First-principles data

When RbPN2 (I-42d) is calculated with r2SCAN meta-GGA, the net magnetic moment is 0.00 μB per atom.
When monoclinic CdCuYP$_2$ (P2$_1$/m) is calculated with r²SCAN+rVV10, the net magnetic moment is 0.00 μB per atom.
We ran r²SCAN+rVV10 on tetragonal ReMoO$_4$F$_2$ (P4/mmm) (remark: the magnetic order is undecided) and found that its net magnetic moment is 0.09 μB per atom.
When trigonal AlLiP$_2$Se$_6$ (P312) is calculated with rev-vdW-DF2, the net magnetic moment is 0.00 μB per atom.
When rhombohedral Ca$_4$BN$_3$H$_2$ (R$\bar{3}$m) is calculated with r2SCAN meta-GGA, the net magnetic moment is 0.00 μB per atom.
We ran DFT (PBEsol) on Ra2SrCa (F-43m) and found that its net magnetic moment is 0.00 μB per atom.
When Cs2InCrI6 (Fm-3m) is calculated with r2SCAN meta-GGA, the net magnetic moment is 0.00 μB per atom.
When tetragonal Zn$_2$GeSe$_4$ (I$\bar{4}$) is calculated with r²SCAN+rVV10, the net magnetic moment is 0.00 μB per atom.
When monoclinic Pt$_3$MgO$_4$ (C2/m) is calculated with r2SCAN meta-GGA (remark: the magnetic order is undecided), the net magnetic moment is 0.00 μB per atom.
We ran r²SCAN+rVV10 on orthorhombic SnNa$_2$O$_2$ (Pbcn) and found that its net magnetic moment is 0.00 μB per atom.
When tetragonal Zr$_4$RbS$_8$ (I4/m) is calculated with r²SCAN+rVV10, the net magnetic moment is 0.00 μB per atom.
When rhombohedral GaAu$_2$Cs (R$\bar{3}$m) is calculated with r2SCAN meta-GGA, the net magnetic moment is 0.00 μB per atom.
We ran r2SCAN meta-GGA on monoclinic NaClO$_2$ (C2/c) and found that its net magnetic moment is 0.00 μB per atom.
When triclinic ordered AgTe$_{0.25}$Se$_{0.75}$S (P1) is calculated with r2SCAN meta-GGA, the net magnetic moment is 0.00 μB per atom.
We ran r2SCAN meta-GGA on trigonal PdRaH$_2$ (P3$_1$21) and found that its net magnetic moment is 0.00 μB per atom.
When SmCo2Be2 (I4/mmm) is calculated with r2SCAN meta-GGA (remark: 4f moments left out), the net magnetic moment is 0.00 μB per atom.